DFT results

compound; space group; system; theory; result
MoTiZrO₆; Cm, monoclinic; -; PET-OMat-S (machine-learned potential); lowest ω_opt(Γ) (< 0 if imaginary) 77.46 cm-1
Hf2ZrCrN4; Pmmm; -; DFT-PBEsol; lowest ω_opt(Γ) (< 0 if imaginary) 117.2 cm-1
TaV₂MgO₆; R3, rhombohedral; -; CHGNet 0.3.0 (machine-learned potential); lowest ω_opt(Γ) (< 0 if imaginary) 123.7 cm-1
Sc₆PBi₅; C2/m, monoclinic; -; PET-MAD-S 1.6 (machine-learned potential); lowest ω_opt(Γ) (< 0 if imaginary) 52.52 cm-1
HfSiO4; F-43m; -; SevenNet-l3i5 (machine-learned potential); lowest ω_opt(Γ) (< 0 if imaginary) 39.31 cm-1
PdAuSc; P4/mmm, tetragonal; -; DFT-PBEsol; lowest ω_opt(Γ) (< 0 if imaginary) 70.56 cm-1
SnMgCu₂S₂Se₂; C2, monoclinic; -; PET-OMAD-S (machine-learned potential); lowest ω_opt(Γ) (< 0 if imaginary) 56.78 cm-1
PtLiRbF₆; P312, trigonal; -; AM05; lowest ω_opt(Γ) (< 0 if imaginary) 59.47 cm-1
BaK₂SiSe₄; I-42m, tetragonal; -; SG4; "lowest ω_opt(Γ) (< 0 if imaginary) -35.13 cm-1; ε∞ (isotropic average) 4.467; direction-averaged n(0) 2.114; ne − no 0.117"
C₁₀H₈; P2₁/c, monoclinic; under an applied pressure of 0.5 GPa; rVV10; lowest ω_opt(Γ) (< 0 if imaginary) 65.63 cm-1
Bi₂CdGa; Fm-3m, cubic; -; SevenNet-l3i5 (machine-learned potential); lowest ω_opt(Γ) (< 0 if imaginary) -25.27 cm-1
InNiRhMn; Pmmm, orthorhombic; -; DFT (LDA); lowest ω_opt(Γ) (< 0 if imaginary) 116.8 cm-1